Simulation summary

formula; symmetry; case; functional; remark; result; experiment
copper aluminum ditelluride; -; neutral aluminum monovacancy (VAl) in a sheet, 36-atom supercell; HSE06; -; workfunction 4.9 eV; -
(111) L12 VRh3 surface; -; t_film = 6.5 Å; HSE06; -; workfunction 5.1 eV; -
vanadium manganese bromide V2MnBr6; C2/m, #12; two-dimensional crystal, 1-layer slab; HSE06; not the ground state; calculated band gap 3.5 eV; -
Sr3CaRh8 intermetallic; Cm, #8; neutral strontium monovacancy (VSr) (next to 3 Ca, 12 Rh and 1 Sr), 36-atom supercell; HSE06; doubtful: the average over energy may be far from the value at the Fermi level itself, and can even change the other way; N(E) within ~0.4 eV of E_F 0.564 states/eV per atom; -
La2AuCu intermetallic; -; slab cut parallel to the (110) plane, roughly 8 angstroms thick, using the ordered phase's crystallographic axes, outermost gold atoms replaced by silver; HSE06; -; workfunction 3.0 eV; -
(0001) NiGeO3 surface; R-3, #148; t_film = 4.5 Å; r2SCAN; -; CBM depth below vacuum 3.5 eV; -
Zr4NbZn5 intermetallic; P4/mmm, #123; neutral zinc monovacancy (VZn) (site 1 of 3), 40-atom simulation cell, with respect to the elemental phases; r2SCAN; -; energy of formation 1.9 eV; -
weissbergite (TlSbS2); P-1; As substituting for S (site 4 of 4), 1 in 16; r2SCAN; -; "calculated widest band gap in the vicinity of the Fermi level 0.562 eV; calculated E_LUMO − E_HOMO 0.032 eV"; undoped TlSbS2 (P-1): band gap 1.67 eV (direct)
Fe6Co intermetallic; -; slab cut parallel to the (11-20) plane, parent-cubic {321} orientation, thickness of about 10 Å, with replacement of the outermost iron by manganese; HSE12s; -; calculated band gap 0.0 eV; -
LiBiF4; I41/a; -; PBEsol+D3(BJ); doubtful: it includes the strain energy of another functional's geometry; enthalpy of formation -2.6 eV/atom; -
magnesium cadmium zinc selenide MgCdZn2Se4; I-42m, #121; sulfur-on-selenium substitution (SSe), substituted fraction x = 1/16; HSE06; doubtful: it includes the strain energy of another functional's geometry; substitutional energy -0.1 eV; -
Mg7In intermetallic; Fm-3m, #225; neutral magnesium monovacancy (VMg) (next to 12 Mg), 64-site supercell, μ_Mg at the Mg-rich limit; HSE06; doubtful: it includes the strain energy of another functional's geometry; energy of formation 1.1 eV; -
In2GaAl2BAs6; Cm; -; PBEsol; -; V/N 23 Å^3/atom; -
NiAs-type IrSb; -; copper-on-iridium substitution (CuIr), substituted fraction x = 1/24; PET-OMat-S (machine-learned potential); -; substitutional energy 0.1 eV; -
V2NiCu intermetallic; P4/mmm, #123; (110) slab, t_film = 7.0 Å; LDA; doubtful: it includes the strain energy of another functional's geometry; surface energy per unit area 2.8 J/m^2; -
titanium chromium telluride TiCr3Te8; R-3m, #166; -; r2SCAN+rVV10; -; "cell length a 7.529 Å; unit cell dimension c 19.87 Å; mass density 6.256 g/cm3; mean nearest-neighbour (NN) spacing 2.714 Å; average interlayer spacing 6.622 Å"; -
Ag2HPS4; P1; -; HSE06; -; "calculated widest band gap in the vicinity of the Fermi level 2.973 eV; calculated E_LUMO − E_HOMO 2.973 eV"; -
La3IrNi2Sn3 intermetallic; P-62m, #189; -; MACE-MPA-0 (machine-learned potential); -; "G_VRH 37.91 GPa; Hill-averaged Young's modulus 98.25 GPa; C11 117.6 GPa; C12 53.87 GPa; C13 64.44 GPa; C33 122.6 GPa"; -
Au3In3BiSb2; P3m1; (11-20) surface, 4.6 Å film; HSE06; doubtful; N(E) within ~0.2 eV of E_F 0.428 states/eV per atom; -
(311) palladium surface; -; t_film = 10.5 Å; r2SCAN; -; workfunction 4.9 eV; Pd (Fm-3m): work function 5.12 eV (given as chemical potential of solid metal)
Sn4Hg2SeS2Te3; Pm, #6; -; SCAN+rVV10; -; median ħω of optical transitions 2.065 eV; -
Hf2CN4; P-3m1, #164; -; rMS-RPBEl; doubtful: it includes the strain energy of another functional's geometry; enthalpy of formation -1.0 eV/atom; -
magnesium vanadium oxide MgVO3; Cmcm, #63; nickel-on-vanadium substitution (Ni_V), with 16.7% nickel; HSE06; doubtful; calculated widest band gap in the vicinity of the Fermi level 1.145 eV; -
LaBiO2Se; P21/m; (010) surface, 4.1 Å film; r2SCAN+D4; -; CBM depth below vacuum 1.9 eV; -